First-principles data

With r²SCAN, we obtain for HfO2 with a crystalline Zr3VN4 overlayer, interfacial oxygen 2 nm⁻² (remark: a learned potential made the glass) a Φm of the separated electrode of 4.438 eV and an unrelaxed interfacial separation energy per unit area of 3.728 J/m2.
With r²SCAN, we obtain for Al3La on amorphous Al2O3 (remark: a learned potential made the glass) a Φm of the separated electrode of 2.825 eV and an unrelaxed interfacial separation energy per unit area of 1.852 J/m2.
With r²SCAN, we obtain for Ni3Hf on amorphous HfO2 (remark: a learned potential made the glass) a Φm of the separated electrode of 3.964 eV and an unrelaxed interfacial separation energy per unit area of 2.757 J/m2.
Calculations on HfO2 with a crystalline Cr overlayer, interfacial oxygen 7 nm⁻² with r²SCAN (remark: a learned potential made the glass) yield a Φm of the separated electrode of 5.616 eV and an unrelaxed interfacial separation energy per unit area of 2.043 J/m2.
With r²SCAN, we obtain for ZrO2 with a crystalline HfYN2 overlayer, interfacial oxygen 7 nm⁻² (remark: a learned potential made the glass) a Φm of the separated electrode of 4.622 eV.
With r²SCAN, we obtain for ZrO2 with a largely disordered BePt overlayer, interfacial oxygen 2 nm⁻² (remark: a learned potential made the glass) a Φm of the separated electrode of 5.262 eV and an unrelaxed interfacial separation energy per unit area of 4.194 J/m2.
With r²SCAN, we obtain for crystalline V3TaC4 on amorphous ZrO2 with 7 O/nm² between them (remark: a learned potential made the glass) a Φm of the separated electrode of 5.674 eV.
Calculations on HfO2 with a Pt3Nb overlayer with r²SCAN (remark: a learned potential made the glass) yield a Φm of the separated electrode of 4.628 eV and an unrelaxed interfacial separation energy per unit area of 2.164 J/m2.